Calculated properties

DLPNO-CCSD(T)/CBS//B3LYP-D4 plus ωB97M-V/SMD solvation gives the aqueous cleavage of the Si-N bond of Si(NH2)3-N(SiH3)2 (a cluster model of silicon nitride) by acid hydrolysis with H3O⁺ (3 further explicit waters, etchant at 1 mol/L, associative path) (remark: this method missed its lab check; the change with temperature is unreliable; probably overstates the barrier, as another protonated group would leave first; ωB97M-V's Si-N barriers are far below those from measured etch rates) a log10 of the Eyring rate per bond in s⁻¹ (80 °C, 1 mol/L of etchant) of -0.1 and a log10 of the Eyring rate per bond in s⁻¹ (160 °C, 1 mol/L of etchant) of 2.0.
LC-ωPBE-D3(BJ)/SMD//B3LYP-D4 gives Si–H bond cleavage by water, assisted by aqueous H3PO4, in SiH(SiH3)2-H (a cluster model of Si) (explicit solvation by 3 extra waters, 1 molar etchant, direct channel, not via an adduct) (remark: this method missed its lab check; the change with temperature is unreliable) a log10 of the Eyring rate per bond in s⁻¹ (80 °C, 1 mol/L of etchant) of -7.8 and a log10 of the Eyring rate per bond in s⁻¹ (160 °C, 1 mol/L of etchant) of -5.8.
PBE0-D3(BJ)/SMD//B3LYP-D4 predicts that the aqueous cleavage of the Ga-As bond of Ga(OH)2(H2O)-AsH2 (a cluster model of GaAs) by OH⁻ (2 further explicit waters, etchant at 1 mol/L, hydrolysis) (remark: this method missed its lab check; the change with temperature is unreliable; the metal has fewer neighbors than in many solids, so may react far more easily than its film; the metal may hold too few waters; ωB97M-V's barriers on metals are below measured ones) has a log10 of the Eyring rate per bond in s⁻¹ (80 °C, 1 mol/L of etchant) of -0.7.
LC-ωPBE-D3(BJ)/SMD//B3LYP-D4 predicts that H3PO4-induced splitting of Ga(OH)2(H2O)-AsH2 (GaAs model cluster) at its Ga–As bond under aqueous conditions (no further explicit waters, etchant at 1 mol/L, a path on which the metal first binds the new group) (remark: this method missed its lab check; the change with temperature is unreliable; the metal has fewer neighbors than in many solids, so may react far more easily than its film; the metal may hold too few waters; ωB97M-V's barriers on metals are below measured ones) has a log10 of the Eyring rate per bond in s⁻¹ (80 °C, 1 mol/L of etchant) of 4.3 and a log10 of the Eyring rate per bond in s⁻¹ (160 °C, 1 mol/L of etchant) of 5.9.
LC-ωPBE-D3(BJ)/SMD//B3LYP-D4 gives the Si(SiH3)(SnH3)(OH)-SiH3 + H2O2 reaction in water (Si-Si bond oxidation, SiGeSn cluster model) (microsolvated by 3 additional waters, 1 mol/L etchant, concerted oxidation) (remark: this method missed its lab check; the change with temperature is unreliable; a lower path may exist) a log10 of the Eyring rate per bond in s⁻¹ (80 °C, 1 mol/L of etchant) of -13.6.
LC-ωPBE-D3(BJ)/SMD//B3LYP-D4 predicts that acetic acid-induced Ga–P scission in Ga(OH)2(H2O)-PH2 (a cluster mimicking GaP) in aqueous medium (3 extra explicit H2O, [etchant] = 1 M, incoming ligand coordinates to the metal first) (remark: this method missed its lab check; the change with temperature is unreliable; the metal has fewer neighbors than in many solids, so may react far more easily than its film; the metal may hold too few waters; ωB97M-V's barriers on metals are below measured ones) has a log10 of the Eyring rate per bond in s⁻¹ (80 °C, 1 mol/L of etchant) of 4.1.
LC-ωPBE-D3(BJ)/SMD//B3LYP-D4 gives the aqueous cleavage of the Si-O bond of Si(OSiH3)F2-OSiH3 (a cluster model of SiO2) by F⁻ (3 further explicit waters, etchant at 1 mol/L, associative path) (remark: this method missed its lab check; the change with temperature is unreliable) a log10 of the Eyring rate per bond in s⁻¹ (80 °C, 1 mol/L of etchant) of 3.0.
LC-ωPBE-D3(BJ)/SMD//B3LYP-D4 predicts that the aqueous cleavage of the Si-O bond of Si(OH)3-OCH3 (a cluster model of deposited SiO2) by HF (plus 3 explicit H2O, etchant conc. 1 M, proceeding associatively) (remark: this method missed its lab check; the change with temperature is unreliable) has a log10 of the Eyring rate per bond in s⁻¹ (80 °C, 1 mol/L of etchant) of 1.2.
PBE0-D3(BJ)/SMD//B3LYP-D4 gives the aqueous cleavage of the Si-Si bond of Si(GeH3)2(OH)-SiH3 (a cluster model of SiGe) by water (3 further explicit waters, in pure water, direct path with no adduct) (remark: this method missed its lab check; the change with temperature is unreliable) a log10 of the Eyring rate per bond in s⁻¹ (80 °C, in pure water) of -3.9 and a log10 of the Eyring rate per bond in s⁻¹ (160 °C, in pure water) of -2.3.
r2SCAN-D4/SMD//B3LYP-D4 gives the aqueous cleavage of the Ge-Ge bond of Ge(GeH3)(OH)2-GeH3 (a cluster model of germanium) by water (3 further explicit waters, in pure water, associative path) (remark: this method missed its lab check; the change with temperature is unreliable; ωB97M-V's barriers for Ge and SiGe are far above those from measured etch rates) a log10 of the Eyring rate per bond in s⁻¹ (80 °C, in pure water) of -6.7 and a log10 of the Eyring rate per bond in s⁻¹ (160 °C, in pure water) of -4.7.
PBE0-D3(BJ)/SMD//B3LYP-D4 predicts that Si-O bond breaking by H3PO4 in the water-solvated Si(CH3)2F-OSiH3 cluster model of a low-permittivity organosilicate (plus 3 explicit H2O, etchant conc. 1 M, proceeding associatively) (remark: this method missed its lab check; the change with temperature is unreliable) has a log10 of the Eyring rate per bond in s⁻¹ (80 °C, 1 mol/L of etchant) of -1.1 and a log10 of the Eyring rate per bond in s⁻¹ (160 °C, 1 mol/L of etchant) of -0.6.
r2SCAN-D4/SMD//B3LYP-D4 gives the aqueous cleavage of the Si-O bond of Si(OH)2(O⁻)-OSiH3 (a cluster model of SiO2 in an alkali) by F⁻ (3 further explicit waters, etchant at 1 mol/L, associative path) (remark: this method missed its lab check; the change with temperature is unreliable; continuum solvation is poor at so high a charge) a log10 of the Eyring rate per bond in s⁻¹ (80 °C, 1 mol/L of etchant) of 3.8.